Simulation summary

* CaMgSi₂P₄ (I4̄): r²SCAN hole eff. mass (ab plane) 1.0 m0, effective mass of holes in the c direction 0.33 m0
* Tb₇RhBr₁₂ (R3̄): r2SCAN+rVV10 hole eff. mass (ab plane) 1.5 m0, effective mass of holes in the c direction 2.8 m0
* C10H14CdN8O2 (P-1): r2SCAN+rVV10 hole effective mass at 23° from [011̄] 4.4 m0, hole effective mass at 22° from [101] 5.8 m0, hole effective mass at 3° from [11̄1̄] 20 m0
* LiAgHg₂Br₆ (R3̄): r2SCAN+rVV10 hole eff. mass (ab plane) 2.0 m0, effective mass of holes in the c direction 3.5 m0
* ordered Cs₁.₅K₀.₅NpSe₃ (C2/m): r2SCAN+rVV10 m*h,b 0.86 m0, hole band mass in a direction inclined at 5° to [001] 3.6 m0, hole effective mass mh* at 5° from the (100) normal 7.5 m0
* manganese hexafluorozirconate (C2/m): r2SCAN+U+rVV10 effective mass of holes in the [101̄] direction 0.91 m0, effective mass of holes in the [101] direction 3.8 m0
* potassium metavanadate (Pbcm): r²SCAN hole effective mass along the a axis 2.2 m0, m*h,b 9.2 m0, effective mass of holes in the c direction 12 m0
* TlZnGaO₄ (R3m): r²SCAN hole eff. mass (ab plane) 1.8 m0, effective mass of holes in the c direction 18 m0